At the DFT-PBEsol level, the Pd5V(010) surface (#65) (film 5.7 angstroms in thickness) shows a vacuum work function of 4.69 eV.
At the mBEEF level, the InPt4(100) surface (#87) (film 6.3 angstroms in thickness) shows a vacuum work function of 5.16 eV.
According to DFT-HSE06, the Ni2ScP2(100) surface (#139) (film 5.6 angstroms in thickness) has a vacuum work function of 4.34 eV.
According to DFT-HSE06, the La3Si2C2(100) surface (#139) (film 5.7 angstroms in thickness) has a vacuum work function of 3.22 eV.
According to r2SCAN+rVV10, the AgCo2Ru(11-20) surface (#156) (film 5.3 angstroms in thickness) has a vacuum work function of 4.40 eV.
According to r2SCAN+rVV10, the (101) surface of LaNi4Si2 (I4/mcm) (5.1 Å film) has a vacuum work function of 3.47 eV.
According to mBEEF, the NiPtF2(11-20) surface (#166) (film 8.4 angstroms in thickness) (remark: doubtful) has a vacuum work function of 4.80 eV.
According to DFT-PBEsol, the (010) surface of Ag5Cu (Amm2) (4.2 Å film) has a vacuum work function of 4.42 eV.
At the DFT-PBEsol level, the Au4LaBa(11-20) surface (#191) (film 9.5 angstroms in thickness) shows a vacuum work function of 3.47 eV.
At the SCAN+rVV10 level, the WTa2Ge6(001) surface (#21) (film 6.7 angstroms in thickness) shows a vacuum work function of 4.38 eV.
According to r2SCAN+SOC, the Sc3GeS2(001) surface (#71) (film 11.2 angstroms in thickness) has a vacuum work function of 2.63 eV.
At the DFT-r2SCAN level, the α′-InAg3(311) surface (film 3.7 angstroms in thickness) shows a vacuum work function of 4.17 eV.